First-principles data

decomposition of surface-bound Ru(cyclo-CCHCHCHCH)(C$_2$H$_5$)(CO)$_2$ to adsorbed Ru(C$_2$H$_5$)(CO)$_2$ and adsorbed cyclo-CCHCHCHCH on ruthenium (0001) was studied in harmonic transition-state theory on optB88-vdW//rev-vdW-DF2 (remark: the same calculation in rev-vdW-DF2 missed its lab check on barriers; a ligand is bound by another atom than usual), where its lg(k$_{fwd}$/s⁻¹) at 200 °C equals 0.8, its lg(k$_{fwd}$/s⁻¹) at 300 °C equals 2.9 and its lg(k$_{fwd}$/s⁻¹) at 400 °C equals 4.4.
Within harmonic transition-state theory on optB88-vdW//rev-vdW-DF2, the reaction Mo(PhEt)2* + O* → Mo(PhEt)* + cyclo[C(CH2CH3)(O)CHCHCHCHCH]* on Mo(110) precovered with 4.6 O per nm² (1.75 nm² cell, PhEt: ethylbenzene) (remark: the same calculation in rev-vdW-DF2 missed its lab check on clean surfaces' barriers; only an estimate, as no saddle converged; may be too fast, as any rise to the separated fragments isn't counted) is found to have a log10 k$_{fwd}$ (s⁻¹ per site, unit coverages) at 200 °C of -0.6, a log10 k$_{fwd}$ (s⁻¹ per site, unit coverages) at 300 °C of 1.7 and a log10 k$_{fwd}$ (s⁻¹ per site, unit coverages) at 400 °C of 3.3.